[r²SCAN] H diffusion along the coincidence-site-lattice interface between Cu(111) and β-Si₃N₄(0001), matched at 9:1 surface cells, rotated by 0°, Si3N4 strained by -0.3% and -0.3% (remark: this method missed its lab check; an idealized interface): hydrogen interstitial migration energy in the [1̄01] direction = 0.66 eV, hydrogen interstitial migration energy in the [12̄1] direction = 0.66 eV
[r²SCAN] H diffusion along the coincidence interface of Rh(111) with N-terminated wurtzite AlN(000-1), matched at 4:3 surface cells, rotated by 30°, AlN strained by -0.1% and -0.1% (remark: this method missed its lab check; an idealized interface): hydrogen interstitial migration energy in the [1̄01] direction = 0.32 eV, hydrogen interstitial migration energy in the [12̄1] direction = 0.32 eV
[r²SCAN+rVV10] diffusion of hydrogen in bulk molybdenum (remark: the same calculation in r2SCAN missed its lab check): energy barrier for interstitial H migration = 0.17 eV
[PBEsol] H diffusion along the coincidence interface of Ru(0001) with N-terminated TiN(111), matched at 16:13 surface cells, rotated by 13.9°, TiN strained by 0.3% and 0.3% (remark: the same calculation in r2SCAN missed its lab check; an idealized interface): hydrogen interstitial migration energy in the [21̄1̄0] direction = 0.70 eV, hydrogen interstitial migration energy in the [011̄0] direction = 0.70 eV
[r²SCAN] hydrogen diffusion along the CSL heterointerface of Mo(110) and Ti(0001), matched at 15:14 surface cells, rotated by 0.4°, Ti strained by 1.4% and -0.6% (remark: this method missed its lab check; an idealized interface; the defect probably lies lower away from the interface; a lower structure of the clean boundary exists): hydrogen interstitial migration energy in the [1̄11] direction = 0.45 eV, hydrogen interstitial migration energy in the [11̄2] direction = 0.34 eV